- interstitial fluorine at the coincidence boundary between RuAl(110) and the N-terminated TiN(111) surface, one solute atom per 1.64 nm², matched at 13:21 surface cells, rotated by 11.3°, TiN strained by 1.7% and -1.2%: PBEsol (remark: not checked against measurements; an idealized interface, with no sites tried inside the TiN; a lower, rearranged form isn't counted) segregation energy at the most stable site, relative to an interstitial site in bulk RuAl (negative = favourable) -1.87 eV
- B interstitial at the coincidence-site-lattice interface between RuAl(110) and Ta-terminated TaN(0001) with the WC structure, one solute atom per 1.51 nm², matched at 6:10 surface cells, rotated by 24.7°, TaN strained by 1.6% and -0.5%: r2SCAN (remark: not checked against measurements; an idealized interface, with no sites tried inside the TaN) segregation energy at the most stable site, relative to an interstitial site in bulk RuAl (negative = favourable) -0.79 eV
- H_i at the Σ5 (210)[001] STGB of CsCl-type RuAl, one solute atom per 1.19 nm²: r2SCAN (remark: not checked against measurements) segregation energy at the most stable site, relative to an interstitial site in bulk RuAl (negative = favourable) -0.41 eV
- interstitial F at the metastable form of the coincidence interface of RuAl(110) with O-terminated α-quartz SiO2(0001), one solute atom per 1.26 nm², matched at 10:6 surface cells, rotated by 0°, SiO2 strained by 1.1% and -1%: PBEsol (remark: not checked against measurements; an idealized interface, with no sites tried inside the SiO2; the partner has distorted; the clean interface may be only metastable; the interface was relaxed in a higher electronic state) segregation energy at the most stable site, relative to an interstitial site in bulk RuAl (negative = favourable) -5.21 eV
- interstitial B at the coincidence interface of RuAl(110) with Si-terminated 3C-SiC(111), one solute atom per 1.64 nm², matched at 13:20 surface cells, rotated by 16.1°, SiC strained by 0.8% and -1.3%: r2SCAN (remark: not checked against measurements; an idealized interface, with no sites tried inside the SiC; the host has moments that may be an artifact) segregation energy at the most stable site, relative to an interstitial site in bulk RuAl (negative = favourable) -1.40 eV